First-principles data

crystal, system, theory, result
isolated system of one neutral aluminum atom and one neutral tellurium atom, for the lowest-energy unrestricted determinant found, scalar-relativistic r²SCAN, expectation value of S² (1.1 Å apart) 0.75; expectation value of S² (1.2 Å apart) 0.76; expectation value of S² (1.3 Å apart) 0.76; expectation value of S² (1.4 Å apart) 0.76; expectation value of S² (1.5 Å apart) 0.76; expectation value of S² (1.6 Å apart) 0.76
an isolated pair of neutral Si and Hf atoms, "lowest electronic state found, spin-unrestricted", scalar-relativistic r²SCAN, expectation value of S² (0.6 Å apart) 2.02; expectation value of S² (0.7 Å apart) 2.01; expectation value of S² (0.8 Å apart) 2.02; expectation value of S² (0.9 Å apart) 2.03; expectation value of S² (1 Å apart) 2.03; expectation value of S² (1.1 Å apart) 2.01
isolated system of one neutral silicon atom and one neutral tantalum atom, for the lowest-energy unrestricted determinant found, scalar-relativistic r²SCAN, expectation value of S² (0.25 Å apart) 0.77; expectation value of S² (0.3 Å apart) 0.77; expectation value of S² (0.35 Å apart) 0.76; expectation value of S² (0.4 Å apart) 0.75; expectation value of S² (0.45 Å apart) 0.75; expectation value of S² (0.5 Å apart) 0.75
isolated system of one neutral barium atom and one neutral bismuth atom, for the lowest-energy unrestricted determinant found, scalar-relativistic r²SCAN, expectation value of S² (0.9 Å apart) 8.76; expectation value of S² (1 Å apart) 0.75; expectation value of S² (1.1 Å apart) 0.75; expectation value of S² (1.2 Å apart) 0.75; expectation value of S² (1.3 Å apart) 0.75; expectation value of S² (1.4 Å apart) 0.75